DFT results

trigonal Y3CaSi8CN13 in P3, No. 143 was studied in r2SCAN, where its shear elastic modulus equals 107 GPa and its Young's modulus (Y) equals 267 GPa.
Within r2SCAN, DyYGaAlO6 in P-1 is found to have a shear elastic modulus of 109 GPa and a Young's modulus (Y) of 278 GPa.
Within r2SCAN, NiGa3 in P-3m1 is found to have a shear elastic modulus of 41 GPa and a Young's modulus (Y) of 106 GPa.
rhombohedral NdBN2 in R-3c, No. 167 was studied in r2SCAN, where its shear elastic modulus equals 70 GPa and its Young's modulus (Y) equals 184 GPa.
cubic Mo7Hf in Im-3m, No. 229 was studied in r2SCAN, where its shear elastic modulus equals 108 GPa and its Young's modulus (Y) equals 283 GPa.
Within r2SCAN, hexagonal AlSc2N in P63/mmc, No. 194 is found to have a shear elastic modulus of 83 GPa and a Young's modulus (Y) of 201 GPa.
Within r²SCAN+rVV10, trigonal Hf2KAs3 in P-3m1, No. 164 is found to have a shear elastic modulus of 42 GPa and a Young's modulus (Y) of 103 GPa.
Within r2SCAN, monoclinic VCa2N3 in C2/c, No. 15 is found to have a shear elastic modulus of 55 GPa and a Young's modulus (Y) of 141 GPa.
hexagonal Ni3Ce in P63/mmc, No. 194 was studied in r²SCAN+rVV10, where its shear elastic modulus equals 40 GPa and its Young's modulus (Y) equals 110 GPa.
Cs3ErAs2 in Ibam was studied in r2SCAN, where its shear elastic modulus equals 7 GPa and its Young's modulus (Y) equals 19 GPa.
orthorhombic InAs3O9 in Pna21, No. 33 was studied in r2SCAN, where its shear elastic modulus equals 20 GPa and its Young's modulus (Y) equals 50 GPa.
Nb4Al4Si2C9 in P-3m1 was studied in PBEsol, where its shear elastic modulus equals 153 GPa and its Young's modulus (Y) equals 377 GPa.
Within r2SCAN, cubic PtKO3 in Pn-3, No. 201 is found to have a shear elastic modulus of 46 GPa and a Young's modulus (Y) of 119 GPa.
Within r2SCAN, orthorhombic V2Hf2O9 in Cmce, No. 64 is found to have a shear elastic modulus of 54 GPa and a Young's modulus (Y) of 144 GPa.
Within r2SCAN, LiCuMgSiSe2S2 in P-421m is found to have a shear elastic modulus of 22 GPa and a Young's modulus (Y) of 57 GPa.
Within r2SCAN, tetragonal W3B4 in P-4m2, No. 115 is found to have a shear elastic modulus of 181 GPa and a Young's modulus (Y) of 462 GPa.
monoclinic Y5Si4 in P21/c, No. 14 was studied in r2SCAN, where its shear elastic modulus equals 44 GPa and its Young's modulus (Y) equals 111 GPa.
tetragonal Tl4SeCl2 in I-42d, No. 122 was studied in r²SCAN+rVV10, where its shear elastic modulus equals 10 GPa and its Young's modulus (Y) equals 26 GPa.
MgBe2N2 in P63/mmc was studied in r2SCAN, where its shear elastic modulus equals 129 GPa and its Young's modulus (Y) equals 315 GPa.
Within r2SCAN, V2RuHg in P4/nmm is found to have a shear elastic modulus of 39 GPa and a Young's modulus (Y) of 106 GPa.
monoclinic Cu5S3 in C2/m, No. 12 was studied in PBEsol, where its shear elastic modulus equals 19 GPa and its Young's modulus (Y) equals 54 GPa.
Within r²SCAN+U+rVV10, tetragonal ReCuO4 in I-4, No. 82 is found to have a shear elastic modulus of 6 GPa and a Young's modulus (Y) of 16 GPa.
trigonal Al4SbSiTe3 in P3m1, No. 156 was studied in r²SCAN+D4, where its shear elastic modulus equals 17 GPa and its Young's modulus (Y) equals 43 GPa.
Sr3Ni6As2P4 in Immm was studied in r2SCAN, where its shear elastic modulus equals 40 GPa and its Young's modulus (Y) equals 101 GPa.